Formula  Symmetry  Case  Method  Remark  Result
hafnium vanadium oxide HfV2O6  #60  -  r²SCANh  -  calculated bandgap energy 1.46 eV
Y3Ge5  Fdd2  (031) surface  r²SCAN  -  E_surf 0.85 J m⁻²
tetragonal PbVO3  -  -  Boltzmann equation in r²SCAN+U  without scattering by spins  κ_lat anisotropy ratio (max/min) at room temperature from BTE calculations using r2SCAN with a Hubbard U correction 1.68; lowest directional κ_L at room temperature (r2SCAN+U, phonon BTE) 7.83 W/mK; r2SCAN+U direction-averaged lattice thermal conductivity κ_L at room temperature 11.37 W/mK
Ba4In2Te2Se5  #44  temperature: 300  Boltzmann equation in r²SCAN  -  lattice thermal conductivity (κ_xx + κ_yy + κ_zz)/3 at room temperature (r2SCAN, BTE) 0.93 W/mK; lowest principal lattice thermal conductivity at room temperature from the phonon Boltzmann equation with r2SCAN force constants 0.65 W/mK; anisotropy factor κ_lat(max)/κ_lat(min) at room temperature from the BTE with the r2SCAN meta-GGA 2.24; mean ratio of phonon line width to phonon frequency at room temperature (DFT-BTE, r2SCAN) 2.66 %; relative coherence contribution to the lattice thermal conductivity at room temperature (BTE, r2SCAN) 9.40 %